DFT results

Task: estimate the rev-vdW-DF2 result for Mg/AlN(10-10) (single adatom, bare surface) (remark: the same calculation in r2SCAN+rVV10 missed its lab check on barriers).
Answer: minimum activation energy for surface diffusion by hopping 0.175 eV and hopping diffusion barrier along the second easiest direction 0.793 eV

Q: What does r2SCAN+rVV10 + harmonic transition-state theory on rescaled rev-vdW-DF2 geometries and vibrations give for inward migration of B at Al-terminated γ-TiAl(110) (indices of the four-atom cell, 1.5 B atoms/nm², from its most stable site on the surface to that up to 2.15 Å deep) (remark: not checked against measurements; the slab may have a lower magnetic state)?
A: The decadic logarithm of the 200 °C rate coefficient in s⁻¹ is -0.1, the decadic logarithm of the 300 °C rate coefficient in s⁻¹ is 2.2 and the decadic logarithm of the 400 °C rate coefficient in s⁻¹ is 3.8.

Q: What does PBEsol ΔSCF on r2SCAN+rVV10 geometries give for an N atom (bonded to 3 F, and to Hf of the surface) of intact adsorbed NF3 on fluorinated (001)-oriented m-HfO2 slab with 7.6 bridge-bonded F atoms per nm² (adsorption density 0.95 nm⁻²) (remark: its lab check passed, but had no case like this; one of several forms of this termination; the surface is metastable, as it has a lower form; at best metastable, as a reacted form is lower; less sure, as electrons probably drifted into a level that the hole pulls down)?
A: The BE(N 1s) relative to E_vac of the surface prior to adsorption (single-line experimental calibration) is 413.46 eV.

Task: estimate the DFT-HSE06 result for the S-Bi pair (S_Ge–Bi_Ge) in Ge-I (measured cell parameters, net charge 0, electron spin 1/2, defect symmetry close to Cs) (remark: this charge is never the stable one; sensitive to the k-mesh).
Answer: net unpaired spin on all bismuth atoms combined 0.02 electrons, net unpaired spin on all germanium atoms combined 0.85 electrons and net unpaired spin on all sulfur atoms combined 0.13 electrons

Q: What does TASK on r2SCAN geometries give for Zn2SnO4 (P4122) with Mo on 6.25% of the Sn sites (7.7×10²⁰ cm⁻³) (periodic array of neutral dopants, at the undoped r2SCAN lattice, no spin-orbit coupling) (remark: not checked against measurements)?
A: The centroid of the minority-spin Mo d resonance in the conduction band, measured from the valence band maximum is 4.56 eV, the lower edge of the minority-spin Mo d resonance in the conduction band relative to the valence band maximum is 4.08 eV, the upper edge of the minority-spin molybdenum d level in the conduction band above the valence-band maximum is 4.85 eV, the fractional occupation of the conduction-band Mo d level in the minority spin channel is 0.0 % and the share on Mo of the minority-spin Mo d level in the conduction band is 73 %.

Q: What does DFT-r2SCAN give for an O atom (bonded to 1 In and 3 Zn; 3.87 Å from the defect) at an O vacancy with one H 2.0 Å away (charge -1; as H on metal; the missing O was bonded to 3 In and 1 Zn; the metals nearest to the vacant site are Zn at 1.5 Å, In at 2.0 Å, In at 2.3 Å, In at 2.8 Å and In at 3.0 Å) in a-InZnO (In:Zn = 1:1) (remark: such values missed their lab check; a learned potential made the glass; it may ionize in a larger cell; metals trap two of the electrons, and in HSE06 such forms are almost never as stable as charge +1)?
A: The electric quadrupole coupling constant C_Q of the O-17 nucleus is -2.51 MHz and the η_Q is 0.61.

Task: estimate the harmonic transition-state theory on r2SCAN+rVV10//rev-vdW-DF2 result for the reaction SiN(CH3)2* → N(CH3)2* + Si* on Ru/Si-terminated CsCl-type RuSi(110) precovered with 14.4 Si per nm² (slab area 0.97 × 10⁻¹⁴ cm² per cell) (remark: the same calculation in rev-vdW-DF2 missed its lab check on clean surfaces' barriers; the surface itself rearranges; an adsorbed state may be short-lived).
Answer: log10 of the backward rate constant in site⁻¹ s⁻¹ at 300 °C and unit coverages 5.3

Task: estimate the r2SCAN molecular dynamics result for a recoiling Si atom in Si2N2O (sinoite structure, axes c < b < a, bonded to 3 N and 1 O, 200-atom cell at 0 K, kicked along [-0.32 1 -0.84], 36° from pointing at a bonded neighbour, on a line that passes 1.0 Å from the O atom 3.6 Å ahead).
Answer: highest kinetic energy reached by any atom except the primary knock-on atom after a recoil of 11.9 eV 2.4 eV, highest kinetic energy reached by any atom except the primary knock-on atom after a recoil of 17.2 eV 3.4 eV, highest kinetic energy reached by any atom except the primary knock-on atom after a recoil of 20.6 eV 4.0 eV, highest kinetic energy reached by any atom except the primary knock-on atom after a recoil of 24.8 eV 4.7 eV, highest kinetic energy reached by any atom except the primary knock-on atom after a recoil of 27.1 eV 5.0 eV and highest kinetic energy reached by any atom except the primary knock-on atom after a recoil of 29.7 eV 5.4 eV

Task: estimate the DFT-r2SCAN result for SiGe (F-43m) at 6.25% Zn occupancy of the Si site (1.5×10²¹ Zn atoms per cm³) (non-SOC calculation, ordered alloy host at its undoped r2SCAN lattice constants, periodic neutral impurity array) (remark: the same calculation in HSE06 missed its lab check).
Answer: theoretical energy gap change due to doping, between the band edges of host character -0.227 eV

Task: estimate the DFT-HSE06 result for Al_Zr defect near the interface between amorphous ZrO2 and the amorphous Al2O3 beneath it (4.7 Å from interface 1 in a-ZrO2, coordinated by 6 O) (remark: one site in one model; a metastable level; the glass itself may hold the carrier; this method missed its lab check).
Answer: E − E_V of amorphous ZrO2 for the vertical 0 → -1 transition 2.46 eV, relaxation energy after the vertical transition from charge 0 to -1 1.62 eV and ΔQ = (Σ m_i ΔR_i²)^½ between charge states 0 and -1 4.3 amu^½ Å

Q: What does r2SCAN+rVV10 give for initially bare α-MoO3(010), after adsorbing 5.4 HF per nm² (1.29 nm² cell) (remark: a rebuilt layer, which a real surface needn't reach; the slab may be too thin)?
A: The mean net atomic charge (Bader) of added F with 1 Mo neighbors is -0.63 e and the mean length of the F-Mo bonds formed by added F with Mo coordination number 1 is 1.880 Å.

Task: estimate the DD-r2SCAN result for Sn on Ga's site next to interstitial N in wurtzite GaN [P63mc] (in its lowest form at each charge) (remark: the pair may not be bound; not checked against measurements).
Answer: defect relaxation volume in charge state +2 at E_F = E_VBM 19.8 Å³, defect relaxation volume in charge state +2 at E_F = E_CBM 31.9 Å³, biaxial strain coefficient of the formation energy ((001) plane, tensile strain positive) in charge state +2, Fermi energy at the valence-band maximum -509 meV/%, lowest slope of formation energy vs. tensile strain among defect orientations, uniaxial stress along [100], charge +2, Fermi level at the valence band maximum -197 meV/% and upper limit over orientations of the formation energy vs. tensile strain slope, uniaxial stress along [100], charge +2, Fermi energy at the valence band edge -120 meV/%

Q: What does DFT-PBEsol give for Ru occupying Sc sites at the coincidence-lattice interface of Al3Sc(111) against N-terminated TaN(0001) (WC structure) (one solute atom per 0.87 nm², with TaN strained -1.6% and -1.6% to fit a 1:4 surface-cell match at 0° rotation) (remark: the same calculation in r2SCAN missed its lab check; an idealized interface, with no sites tried inside the TaN; the conductor would break within itself first; the fracture surfaces are metastable)?
A: The Δ(2γ_int) per solute atom in the Rice-Wang model, solute on the Al3Sc fracture surface (negative = embrittling) is -0.73 eV.

Q: What does rev-vdW-DF2 give for Ir in place of one Si atom 0.3 Å below the Si-terminated C49-TiSi2(021) surface (axes a < c < b) (remark: this method missed its lab check on pure metals; the real surface would probably be partly covered by its own adatoms)?
A: The substitution energy E_sub (Ir on the Si site, elemental solid reference states) is 0.29 eV and the segregation energy E_seg with respect to the same type of site at a depth of 5.1 Å (negative if this site is favoured) is 0.08 eV.

Q: What does r2SCAN+rVV10 give for a surface Ir atom (bonded to 9 Ir, and to W of the adsorbate; level with the adsorbate-free surface's top heavy atom) beside intact adsorbed WOCl4 on clean Ir(111) (adsorption density 0.98 nm⁻²) (remark: partly dissociated, with a bond stretched by over 18%; at best metastable, as a reacted form is lower)?
A: The length of the shortest iridium–iridium bond is 2.69 Å, the maximum bond distance r_max(Ir–Ir) is 2.82 Å and the iridium–tungsten bond distance to the adsorbate is 2.50 Å.

Task: estimate the r2SCAN ΔSCF on r2SCAN+rVV10 geometries result for a surface In atom (bonded to 5 O, and to O of the adsorbate; 1.4 Å below the adsorbate-free surface's top heavy atom; one of 2 alike) beside reacted hexafluoroacetylacetone (enol) (split into C5HF6O2 (on In) and H (on O)) on hydroxylated bixbyite In2O3(111), with 3.4 bridging OH per nm² (coverage 0.56 per nm²) (remark: its lab check passed, but had no case like this; other products may be lower).
Answer: In 3d5/2 relative binding energy (substrate line set to zero) 0.31 eV, In 3d5/2 CLS in the initial-state approximation, relative to the substrate peak 0.25 eV and screening component of the substrate-referenced indium 3d5/2 binding-energy shift 0.06 eV

Q: What does r2SCAN+rVV10//rev-vdW-DF2 give for SiH4* → SiH3* + H*, Co/Si-terminated CoSi(100), 0.6 iPr-dad nm⁻² precoverage (1.56 nm² cell, iPr-dad: 1,4-diisopropyl-1,4-diazabutadiene) (remark: the same calculation in rev-vdW-DF2 missed its lab check on clean surfaces' barriers; the saddle has no imaginary mode on a rigid slab; the energy of spin polarization is rev-vdW-DF2's; the saddle is mainly another motion than the bond's breaking; the slab's lower magnetic state isn't used)?
A: The transition-state energy relative to the gas-phase reactant is -1.28 eV.

Q: What does DFT-HSE06 give for the C-Be pair (C_N–Be_B) in zinc blende BN (charge -1, spin 1/2, about C3v symmetry, nucleus: N with 3 B at 1.53 Å and 1 Be at 1.63 Å, 2.76 Å from the atom with the most spin, mean of 3 alike)?
A: The p-orbital spin population in the atom's PAW sphere is 0.016 electrons.

Q: What does B3LYP-D4/C-PCM give for the first transition state in the aqueous cleavage of the Si-C bond of SiF3-C2H5 (a cluster model of a low-k film, as made or after a plasma) by acid hydrolysis with H3O⁺ (3 further explicit waters, etchant at 1 mol/L, associative path; at this point: Si-O forms)?
A: The interatomic distance r(Si-C) for the bond to the departing group is 1.849 Å, the imaginary frequency magnitude is 132 cm-1, the Si···O distance for the bond being formed is 2.249 Å and the angle between the forming bond and the leaving-group bond is 84 deg.

Q: What does ωB97M-V/SMD//B3LYP-D4 give for the cleavage by aqueous HF of the Nb–N bond in a NbO(OH)2-NHNbO(OH)2 cluster modeling the oxidized surface of niobium nitride (pathway with the entering group first bound to the metal, at 1 M etchant with 3 more explicit waters) (remark: this method missed its lab check; includes the metal's uptake of water; the metal may hold too few waters; forms with a further bridge, which can be much lower, were left out)?
A: The ΔG of the reactant complex vs. separated reactants (25 °C) is -65.7 kJ/mol, the first transition-state free energy referenced to the reactants at infinite separation (niobium–fluorine bond formation, 25 °C) is -55.0 kJ/mol, the free energy of intermediate 1 (bond not yet cleaved, new ligand other than water bound to the metal) at 25 °C with respect to the separated reactants is -61.9 kJ/mol, the ΔG(IM2) relative to isolated reactants (bond unbroken, new metal-bound group other than H₂O, T = 25 °C) is -108.9 kJ/mol, the ΔG(TS3, Nb–N cleavage + H transfer) vs. separated reactants at 25 °C is -79.4 kJ/mol and the ΔG_PC relative to isolated reactants (T = 25 °C) is -152.7 kJ/mol.

Q: What does LAK on r2SCAN geometries give for a Zn atom (bonded to 5 O; 3.90 Å from the defect) at an O vacancy (charge 0; the missing O was bonded to 2 Ga and 1 Zn; nearest metals Ga at 1.0 Å, Ga at 2.0 Å, Zn at 2.4 Å, Zn at 3.1 Å and Zn at 3.6 Å) in amorphous indium gallium zinc oxide with an atomic ratio of In:Ga:Zn = 1:3:6 (remark: such values missed their lab check; a learned potential made the glass)?
A: The nuclear quadrupole coupling constant C_Q of ⁶⁷Zn is 10.0 MHz.

Q: What does rev-vdW-DF2 give for the band of the O-H stretch of hydrogen-bonded OH bonded to Si (one mode per cell) at the reacting site before the step Hf-O-H* + SiMe3(NMe2) → Hf-O-SiMe3* + HNMe2 (earlier: HfCl4 binds at O-H and loses Cl as HCl, then H2O replaces the grafted group's Cl with OH, releasing HCl (three times)) on (101) surface of α-cristobalite SiO2 with 4.9 Q³ silanols/nm² (computational cell 1.6 nm² in area) (remark: not checked against measurements)?
A: The absolute IR intensity A per cell (E-field perpendicular to the surface) is 200 km/mol.

Q: What does harmonic transition-state theory on optB88-vdW//rev-vdW-DF2 give for the reaction MoCp2Cl2* → MoCpCl2* + (Cp)* on Mo(110) precovered with 14.3 Zn per nm² (slab area 1.75 × 10⁻¹⁴ cm² per cell) (remark: the same calculation in rev-vdW-DF2 missed its lab check on clean surfaces' barriers; the path may rise further; only an estimate, as no saddle converged; may be too fast, as any rise to the separated fragments isn't counted)?
A: The log₁₀ of the forward rate constant k_f (s⁻¹) at 200 °C is -1.7, the log₁₀ of the forward rate constant k_f (s⁻¹) at 300 °C is 0.9, the log₁₀ of the forward rate constant k_f (s⁻¹) at 400 °C is 2.8 and the log10 γ at 300 °C, γ = reaction probability per gas-surface collision is -4.6.

Task: estimate the harmonic transition-state theory on rev-vdW-DF2 result for the CoSi2(110) surface reaction SiI3N(C(CH3)(NCH(CH3)2))(CH(CH3)2) → SiI2N(C(CH3)(NCH(CH3)2))(CH(CH3)2) + I (Co/Si termination, all species adsorbed) (remark: this method missed its lab check on barriers; further bonds break past the saddle).
Answer: log10 of the backward rate constant in site⁻¹ s⁻¹ at 300 °C and unit coverages -6.1 and log10 γ at 300 °C, γ = reaction probability per gas-surface collision -1.1

Task: estimate the HSE06 on r2SCAN geometries result for an O atom (bonded to 2 In and 1 Ga; 2.53 Å from the defect) at interstitial H (charge -1; as a hydroxyl; nearest metals In at 2.6 Å, In at 2.6 Å, In at 2.8 Å, In at 2.9 Å and In at 3.3 Å) in a-InGaO (In:Ga = 2:1) (remark: such values missed their lab check; a learned potential made the glass; metals trap two of the electrons, and in HSE06 such forms are almost never as stable as charge +1).
Answer: electric quadrupole coupling constant C_Q of the O-17 nucleus 4.50 MHz

Task: estimate the RPBE result for N diffusion along the Σ5 (310)[001] symmetric tilt grain boundary in bcc W (remark: the same calculation in r2SCAN missed its lab check).
Answer: ΔE for moving the solute from its most stable bulk W site to the segregation site (negative = downhill) -2.27 eV

Q: What does HSE06 ΔSCF on r2SCAN geometries give for a Zn atom (neighbours O at 1.88, 2.01 and 2.02 Å; H at 1.63 Å; nearest metal Zn at 2.72 Å; 1.63 Å from the defect) at an O vacancy with one H 3.4 Å away (charge -1; as H on metal; the missing O was bonded to 1 Ga and 2 Zn; the metals nearest to the vacant site are Zn at 1.6 Å, Zn at 1.7 Å, Zn at 2.1 Å, Zn at 2.2 Å and Zn at 3.3 Å) in amorphous indium gallium zinc oxide with an atomic ratio of In:Ga:Zn = 1:1:4 (remark: not checked against measurements; a learned potential made the glass; it may ionize in a larger cell; metals trap two of the electrons, and in HSE06 such forms are almost never as stable as charge +1; includes a lasting rearrangement of the glass; without the cell's charged background, about 0.2 eV higher per unit of positive charge)?
A: The Zn 2p core-level binding energy shift relative to the Zn average in the defect-free film is 0.21 eV.

Task: estimate the RPBE on r2SCAN geometries result for cobalt impurity atoms dissolved in cubic HfC [No. 225] (element-rich limits at μ_i = μ_i(pure element) or where a vacancy formation energy reaches zero, other compounds neglected) (remark: the same calculation in r2SCAN missed its lab check; this route is in doubt).
Answer: activation energy for Hf-vacancy-mediated diffusion at equilibrium under Hf-rich conditions, referenced to the most stable site 10.53 eV, equilibrium activation energy Q for diffusion via C vacancies in the Hf-rich limit, measured from its lowest-energy site 2.01 eV, equilibrium activation energy Q for diffusion via Hf vacancies in the C-rich limit, measured from its lowest-energy site 8.51 eV and activation energy for C-vacancy-mediated diffusion at equilibrium under C-rich conditions, referenced to the most stable site 4.47 eV

Q: What does ωB97M-V/C-PCM//B3LYP-D4 give for the NH3-assisted oxidation by H2O2 in water of the Ge-Si bond in a Ge(SiH3)3-SiH3 cluster representing SiGe (3 additional explicit solvent waters, etchant standard state 1 mol/L, etchant pieces together from the start, non-lowest alternative, multistep oxidation) (remark: this method missed its lab check; ωB97M-V's barriers for Ge and SiGe are far above those from measured etch rates)?
A: The Gibbs free energy barrier at 25 °C (largest rise from the reactants or any preceding minimum) is 74.7 kJ/mol.

Task: estimate the PBEsol ΔSCF on HSE06 geometries result for a Zn atom (bonded to 4 O at 1.89 to 2.02 Å; 2.6 Å from the defect's centre; 5.6 Å into the amorphous InGa3Zn2O8 from the interface) at an O vacancy (charge +2; 6.5 Å into the amorphous InGa3Zn2O8 from the interface) in a stack of amorphous Al2O3 on amorphous InGa3Zn2O8 (remark: atoms' shifts narrowly missed their lab check; one small model of the interface; includes a wider rearrangement of the stack; atoms move off their sites).
Answer: Zn 2p core-level shift relative to the same atom in the defect-free structure 0.72 eV, Zn 2p binding-energy shift excluding final-state screening, vs. the same atom with no defect 0.89 eV and final-state component of the Zn 2p CLS vs. the same atom in the defect-free cell -0.17 eV

Q: What does r2SCAN molecular dynamics give for the recoil ejection of SiCl from the surface of Si0.5Ge0.5(100)-(2×1) with one H per dimer atom and 1.6 Cl per nm² substituted for H (8.05 eV center-of-mass recoil of SiCl along the outward normal, with its Si atom 1.94 Å below the highest atom and 3 Si-Ge bonds to the substrate, cell area 1.22 nm², T = 0 K, one trajectory)?
A: The restoring force on SiCl at 128.97 fs is 0.67 eV/Å and the restoring force on SiCl at 166.37 fs is 0.40 eV/Å.

Task: estimate the LAK on r2SCAN geometries result for an In atom (bonded to 6 O at 2.08 to 2.46 Å) in amorphous indium gallium zinc oxide with an atomic ratio of In:Ga:Zn = 10:1:1 (no defects, quench #7) (remark: such values missed their lab check, which had only other elements; a learned potential made the glass).
Answer: C_Q (e²qQ/h) of ¹¹⁵In -232 MHz